According to r²SCAN, IrRhNiZr (space group Pmmm, #47) has a magnetisation of 0.12 T and a spin polarisation at Fermi level of 23 %.
According to r²SCAN, AlIrCaSi2 (space group I-4m2, #119) has a mean Bader basin volume (Ca) of 12.7 Å³, a mean Bader basin volume (Ir) of 25.5 Å³, a mean Bader basin volume (Al) of 5.9 Å³ and a mean Bader basin volume (Si) of 20.1 Å³.
According to r²SCAN+rVV10 shifted to the HSE06 gap, copper tetracyanonickelate (CuNi(CN)4) (space group Cmcm, #63) has a refractive index at 589 nm (along a) of 1.91, a refractive index at 589 nm (along b) of 1.91 and a refractive index at 589 nm (along c) of 1.56.
According to r²SCAN+rVV10 shifted to the HSE06 gap, Rb3PtO2 (space group Pnnm) has a refractive index at long wavelengths of 1.94, an electronic permittivity of 3.75, a refractive index at 589 nm of 1.90, a birefringence at long wavelengths of 0.078, a birefringence at 589 nm of 0.086 and an onset of direct absorption at 1 per μm of 1.74 eV.
At the r²SCAN+rVV10 shifted to the HSE06 gap level, Hg3ZrS2Cl6 (space group P-3m1) shows an onset of direct absorption at 1 per μm of 4.16 eV, a calculated onset above band gap of 0.23 eV, an onset of direct absorption at 10 per μm of 4.50 eV, a direct absorption at 589 nm of 0.00 per μm and an efficiency of an ideal solar cell 0.5 μm thick by direct absorption of 0.0 %.
At the r²SCAN level, CsLaW2O8 (space group C2/c) shows a mean Bader charge (Cs) of 0.88 e, a mean Bader charge (La) of 2.28 e, a mean Bader charge (W) of 3.06 e and a mean Bader charge (O) of -1.16 e.
At the r²SCAN level, CuCo3Ti4 (space group Pmmm, #47) shows a log moment slope with log volume of 1.86 and a hydrostatic bulk modulus of 152 GPa.
At the r²SCAN level, tetranickel nitride (Ni4N) (space group Pm-3m, #221) shows a plasma frequency of 3.74 eV, a rms Fermi velocity of 2.51 ×10⁵ m/s, a resistivity times mean free path of 9.57 ×10⁻¹⁶ Ω m² and a spin polarisation of current of 2 %.
According to r²SCAN shifted to the HSE06 gap, GaTl2NaF6 (space group Fm-3m, #225) has a refractive index at long wavelengths of 1.73, an electronic permittivity of 3.00, a refractive index at 589 nm of 1.76, a Abbe number of 36, an onset of direct absorption at 1 per μm of 5.59 eV and a calculated onset above band gap of 0.00 eV.
According to r²SCAN+rVV10, C8H12Cd2O11 (space group P-1) has a mean electron effective mass of 7.00 electron masses.
According to r²SCAN + spin-orbit coupling, VMg2SrF8 (space group Cmmm, #65) has an orbital moments (spins along c, V) of -0.029 μB and an orbital moments (spins along b, V) of -0.024 μB.
According to r²SCAN, Al2CdSe2S2 (space group C2, #5) has a calculated least direct gap of 2.94 eV.